{"compound": "ferroelectric LN", "space_group": "R3c, no. 161", "system": "Si_i", "method": "HSE06", "remark": "the guest may have taken a host atom's site; this charge state isn't settled", "shortest Si–O bond length, q = +4 [Å]": 1.79}
{"compound": "monoclinic hafnium dioxide", "space_group": "P21/c, no. 14", "system": "interstitial vanadium diffusion, path: the lowest for long-range travel along one line, charge +2", "method": "r²SCAN", "remark": "a rival form or path lies close; the supercell may bias an open shell's anisotropy; not checked against measurements", "lowest eigenvalue of the saddle-point elastic dipole tensor relative to the orientation-averaged ground state (positive for lattice expansion) [eV]": 2.8, "ΔP2 (ΔP1 ≤ ΔP2 ≤ ΔP3), principal values of the saddle-point elastic dipole minus the orientation-averaged ground-state dipole, positive = expansive [eV]": 7.8, "ΔP_max, largest principal elastic dipole of the transition state after subtracting the orientation-averaged ground-state dipole (positive for dilatation of the crystal) [eV]": 27.1}
{"compound": "elementary step SiBr3N(CH3)2* + * → N(CH3)2* + SiBr3* on Si-terminated TaSi2(10-12)", "method": "harmonic transition-state theory on r2SCAN+rVV10//rev-vdW-DF2", "remark": "the same calculation in rev-vdW-DF2 missed its lab check on barriers", "200 °C forward rate constant, log10(k/s⁻¹)": 0.7, "300 °C forward rate constant, log10(k/s⁻¹)": 2.8, "400 °C forward rate constant, log10(k/s⁻¹)": 4.3, "lg(k_rev/s⁻¹) at 300 °C, site-normalised, unit coverages": -6.1, "log10 of the reactive sticking coefficient at 300 °C": -8.9}
{"compound": "W(110), with half a layer of O in threefold hollows (2×1)", "system": "reaction MoF6 → MoF5* + F*, 1.13 nm² cell", "method": "RPBE//r2SCAN+rVV10", "remark": "not checked against measurements; other bonds change too", "ΔEr for forming the adsorbed products from the non-interacting reactants [eV]": 0.27}
{"compound": "gaseous HCOOH", "system": "name: formic acid", "method": "ωB97X-D3(BJ)", "zero point energy (ZPE) [eV]": 0.929, "lowest harmonic frequency [cm⁻¹]": 636, "maximum harmonic wavenumber ν̃_max [cm⁻¹]": 3778}
{"compound": "gaseous TiCp⁻", "system": "triplet, anion of: (cyclopentadienyl)titanium", "method": "PBE0-D3(BJ)//ωB97X-D3(BJ)", "remark": "a ground state's spin is unsure", "quintet–triplet electronic energy gap (EQ − ET) [eV]": -0.04}
{"compound": "amorphous indium gallium zinc oxide with an atomic ratio of In:Ga:Zn = 1:3:6", "system": "In atom (neighbours O at 2.07, 2.14, 2.14, 2.18 and 2.22 Å; nearest metal Zn at 3.04 Å), undefected host, quenched structure no. 3", "method": "LAK ΔSCF on r2SCAN geometries", "remark": "not checked against measurements; a learned potential made the glass", "EB(In 3d) − ⟨EB(In 3d, defect-free film)⟩ [eV]": 0.17}
{"compound": "aqueous Ge–Si scission in a Ge(SiH3)(OH)2-SiH3 cluster used to model SiGe (H2O as the attacking species, F⁻ as the assisting anion)", "system": "3 extra explicit H2O, [etchant] = 1 M, associative pathway", "method": "PBE0-D3(BJ)/SMD//B3LYP-D4", "remark": "this method missed its lab check; the change with temperature is unreliable; ωB97M-V's barriers for Ge and SiGe are far above those from measured etch rates", "log10 k (Eyring, per bond, k in s⁻¹, 80 °C, 1 M etchant)": -7.8}